HSE run on Ti2VO4 [Fdd2] finished: computed least direct gap = 1.58 eV
HSE run on monoclinic Ba3Ca2As4 [C2/m] finished: computed least direct gap = 0.40 eV, computed band gap with spin-orbit coupling = 0.31 eV, computed least direct gap with spin-orbit coupling = 0.38 eV
GW (G0W0@HSE06) run on rhombohedral CdIn4Sb4Se [R3m] finished: computed least direct gap = 0.31 eV, quasiparticle weight at valence top = 0.74, quasiparticle weight at conduction bottom = 0.76
HSE run on rhombohedral NaTlB2Br8 [R-3] finished: computed least direct gap = 5.58 eV, computed band gap with spin-orbit coupling = 4.90 eV, computed least direct gap with spin-orbit coupling = 4.94 eV
GW (G0W0@r2SCAN) run on Pb(OH)Br [Pnma] finished: computed least direct gap = 4.92 eV, quasiparticle weight at valence top = 0.78, quasiparticle weight at conduction bottom = 0.82, computed band gap with spin-orbit coupling = 4.52 eV, computed least direct gap with spin-orbit coupling = 4.54 eV
HSE run on monoclinic Rb2NaUBr6 [P21/c] finished: computed least direct gap = 3.12 eV
HSE run on monoclinic NaPb2BiBr8 [P2/m] finished: computed least direct gap = 3.40 eV, computed band gap with spin-orbit coupling = 2.19 eV, computed least direct gap with spin-orbit coupling = 2.41 eV
HSE run on Fr2Zr(PO4)2 [P-3m1] finished: computed least direct gap = 5.92 eV, computed band gap with spin-orbit coupling = 5.88 eV, computed least direct gap with spin-orbit coupling = 5.88 eV
GW (G0W0@r2SCAN) run on galena (lead monosulfide) [Fm-3m] finished: computed least direct gap = 0.92 eV, quasiparticle weight at valence top = 0.77, quasiparticle weight at conduction bottom = 0.79, computed band gap with spin-orbit coupling = 0.42 eV, computed least direct gap with spin-orbit coupling = 0.42 eV; vs measured: smallest direct gap 0.41 eV (rocksalt, 300 K), band gap 0.42 eV (300 K)
r2SCAN+rVV10 run on Sr2AsI [R-3m] finished: computed least direct gap = 1.85 eV, computed band gap with spin-orbit coupling = 1.64 eV
HSE run on monoclinic KNaYCl5 [C2/c] finished: computed least direct gap = 6.23 eV, computed band gap with spin-orbit coupling = 6.22 eV
HSE run on orthorhombic Cs4As3 [Cmcm] finished: computed least direct gap = 0.79 eV
HSE run on monoclinic TlGaGeF6 [C2] finished: computed least direct gap = 5.75 eV, computed band gap with spin-orbit coupling = 5.36 eV, computed least direct gap with spin-orbit coupling = 5.49 eV
HSE run on Rb4AgF5 [I4] finished: computed least direct gap = 4.75 eV, computed band gap with spin-orbit coupling = 4.70 eV
HSE run on ZnGa2S4 [R-3m] finished: computed least direct gap = 2.30 eV, computed band gap with spin-orbit coupling = 2.15 eV
HSE run on orthorhombic NaAlP2S6 [Fdd2] finished: computed least direct gap = 3.76 eV, computed band gap with spin-orbit coupling = 3.70 eV